Q: What does PBEsol+D3(BJ) give for Li₅PS in #123?
A: The hole mass (harmonic mean over directions) is 0.423 m_e.